First-principles data

According to HSE06 hybrid DFT, an O vacancy holding one H in amorphous In-W oxide (In:W = 14:1) (average over sites) (remark: a learned potential made the glass; not checked against measurements; the RPA puts such levels lower in energy; single trapped electrons weren't searched, and may be lower in hybrids; some of its traps are shallow in r2SCAN, and may ionise in a larger cell; leaves out sites that trap nothing; at some sites another trap is over 1 eV lower) has an E$_{CBM}$ - E(+1/−1) of -1.17 eV and a depth of the ε(+1/-1) transition level below the CBM, after any downhill hop at each charge of -1.25 eV. According to HISS, Cl on O's site in amorphous Ga-Zn oxide (Ga:Zn = 5:1) (at an O site originally bonded to Ga at 1.85 Å, Ga at 1.85 Å, Ga at 1.89 Å) (remark: a learned potential made the glass; not checked against measurements; one site in one model; the ion has left its site, so it's more like an interstitial near a neutral vacancy; a lower form of another sort isn't counted) has an E$_{CBM}$ - E(+1/−1) of 0.69 eV. At the HISS level, O at an interstitial site in amorphous Ga-Zn oxide (Ga:Zn = 2:1 at. ratio) (at a site where it rests at charge 0 as a peroxide ion, with O bonded to Ga at 1.89 Å, Ga at 2.00 Å, Zn at 2.45 Å, and O bonded to Zn at 1.97 Å, Ga at 2.07 Å) (remark: a learned potential made the glass; not checked against measurements, and a related check on crystals missed; a single hole may be bound too weakly; one site in one model) shows an E$_{CBM}$ - E(0/−1) of 1.37 eV. At the DD-PBE0 level, substitutional F at the O site in a-InGaZnO with In:Ga:Zn = 1:3:2 (nearest neighbors of the original O atom: Ga (1.85 Å), In (2.06 Å), In (2.12 Å), Zn (2.47 Å)) (remark: a learned potential made the glass; not checked against measurements; one site in one model; one of its charges may have a lower form; the ion has left its site, so it's more like an interstitial near a neutral vacancy; it settled at another place or with other bonds) shows an E$_{CBM}$ - E(+1/−1) of -0.31 eV. At the HISS level, Cl occupying the oxygen site in underdense a-InGaZnO$_{4}$ (ρ = 4.75 g cm⁻³) (at an O site with original bond lengths of 1.95, 2.00 and 2.05 Å (Zn–O) and 2.06 Å (In–O)) (remark: a learned potential made the glass; not checked against measurements; one site in one model; one of its charges may have a lower form; includes a lasting rearrangement of the glass) shows an E$_{CBM}$ - E(+1/−1) of -0.03 eV. At the HISS level, F on O's site in amorphous In-Zn oxide (In:Zn = 1:2) (at an O site originally bonded to Zn at 1.95 Å, In at 2.15 Å, In at 2.23 Å, Zn at 2.46 Å, In at 2.48 Å) (remark: a learned potential made the glass; not checked against measurements; one site in one model; one of its charges may have a lower form) shows an E$_{CBM}$ - E(+1/−1) of -1.51 eV. According to r2SCAN meta-GGA, O at an interstitial site in amorphous Ga-Zn oxide (Ga:Zn = 1:2 at. ratio) (average over sites) (remark: a learned potential made the glass; not checked against measurements, and a related check on crystals missed; the RPA puts such levels lower in energy) has an E$_{CBM}$ - E(0/−2) of 1.11 eV. According to r2SCAN meta-GGA, self-trapped holes (a peroxide at charge +2) in amorphous In-Ga-Zn oxide (In:Ga:Zn = 4:1:1) (on atoms within a few Å of an O site at the top of the valence band, originally bonded to Ga at 1.83 Å, Zn at 1.94 Å, Zn at 2.10 Å, In at 2.17 Å) (remark: a learned potential made the glass; not checked against measurements, and a related check on crystals missed; a single hole may be bound too weakly; one site in one model; the holes would rather be in the valence band) has an E$_{CBM}$ - E(+1/0) of 1.32 eV and an E(+1/0) - E$_{VBM}$ of -0.17 eV. At the HSE06 hybrid DFT level, O-site vacancy in 5:1 In:Sn amorphous oxide (cation atomic ratio) (average of 5 O sites with 4 nearest-neighbor In) (remark: a learned potential made the glass; not checked against measurements; the RPA puts such levels lower in energy; some of its traps are shallow in r2SCAN, and may ionise in a larger cell; leaves out sites that trap nothing; at some sites another trap is over 1 eV lower) shows an E$_{CBM}$ - E(+2/0) of -0.74 eV, a depth of the ε(+2/0) transition level below the CBM, after any downhill hop at each charge of -1.20 eV and a +2/0 thermodynamic charge-state transition level below the conduction band minimum, one site for both charges of -0.74 eV. At the r2SCAN meta-GGA level, interstitial O in amorphous In2O3 (at a site where it rests at charge 0 as a peroxide ion, with O bonded to In at 2.17 Å, In at 2.46 Å, In at 2.46 Å, and O bonded to In at 2.12 Å, In at 2.22 Å) (remark: a learned potential made the glass; not checked against measurements, and a related check on crystals missed; a single hole may be bound too weakly; one site in one model; may include the glass's own relaxation) shows an E$_{CBM}$ - E(−1/−2) of 0.67 eV and an E(−1/−2) - E$_{VBM}$ of 0.41 eV. At the HSE06 (relaxed in HSE06) level, substitutional N at the O site in a-InGaZnO with In:Ga:Zn = 5:1:3 (O site originally coordinated by two Zn at 1.91 and 1.99 Å and one In at 2.25 Å) (remark: a learned potential made the glass; not checked against measurements, and a related check on crystals missed; the RPA puts such levels lower in energy; one site in one model) shows an E$_{CBM}$ - E(+1/−1) of 0.32 eV. According to HSE06 hybrid DFT, O-site vacancy in 1:3 In:Zn amorphous oxide (cation atomic ratio) (average over 3 sites, each O site surrounded by 2 In + 1 Zn) (remark: a learned potential made the glass; not checked against measurements; the RPA puts such levels lower in energy; leaves out sites that trap nothing; some of its traps are shallow in r2SCAN, and may ionise in a larger cell) has a depth of the ε(+2/0) transition level below the CBM, after any downhill hop at each charge of -0.34 eV. At the HSE06 (relaxed in HSE06) level, interstitial O in amorphous In-Zn oxide (In:Zn = 2:1) (mean over sites) (remark: a learned potential made the glass; not checked against measurements, and a related check on crystals missed) shows an E$_{CBM}$ - E(0/−1) of 0.22 eV. At the r2SCAN meta-GGA level, interstitial H in amorphous In-Si-Zn oxide (In:Si:Zn = 3:1:2) (145-atom sample no. 3) (remark: a learned potential made the glass; not checked against measurements; the RPA puts such levels lower in energy) shows a conduction band minimum minus the (+1/-1) transition level from the lowest formation energy over sites in each charge state (only the hydride included for -1) of -0.75 eV. At the DD-RSH-CAM level, a Ru$_{i}$ center in 3R-MoS$_{2}$ (remark: a lower state may be missing; less sure for a partly filled d or f shell; a charge may not be stable; this method missed its lab check) shows an E$_{CBM}$ - E(−1/−2) of 0.16 eV. At the r2SCAN meta-GGA level, an O vacancy holding one H in amorphous In-Sn oxide (In:Sn = 9:1) (average over sites) (remark: a learned potential made the glass; not checked against measurements; the RPA puts such levels lower in energy; some of its traps are shallow in r2SCAN, and may ionise in a larger cell; leaves out sites that trap nothing; at some sites another trap is over 1 eV lower) shows an E$_{CBM}$ - E(+1/−1) of -1.76 eV and a depth of the ε(+1/-1) transition level below the CBM, after any downhill hop at each charge of -1.79 eV.